Calculated properties

When an interfacial N dangling bond backed by three Ga, with F added, in Si3N4 on the polar faces of GaN (1.1 Å deep in GaN, interface 2, N-face (000-1) GaN/Si3N4) is calculated with r2SCAN meta-GGA (remark: one site in one model; shallow levels aren't counted; a lower structure may be missing; the passivant doesn't stay bonded at the defect; the defect moves or rebonds away from this site), the stable charge with the Fermi level at the VBM of GaN is 0.00 e and the stable charge with the Fermi level at the CBM of GaN is -2 e. When the N_O defect near the interface of SiO2 with the polar faces of GaN (N-face (000-1) GaN/a-SiO2 interface 2, site 6.0 Å into the SiO2, bonded to 2 Si) is calculated with HSE06 hybrid DFT (remark: one site in one model; shallow levels aren't counted; includes a wider rearrangement of the stack; a more oxidized form may be more stable), the stable charge with the Fermi level at the VBM of GaN is 3 e and the stable charge with the Fermi level at the CBM of GaN is -1 e. When C on N's site with added H near the interface of Al2O3 on GaN(0001) (1.5 Å deep in GaN, interface 1, Ga-face (0001) GaN/Al2O3) is calculated with r2SCAN meta-GGA (remark: one site in one model; shallow levels aren't counted; its depth differs with its charge), the stable charge with the Fermi level at the VBM of GaN is 1 e and the stable charge with the Fermi level at the CBM of GaN is 0.00 e.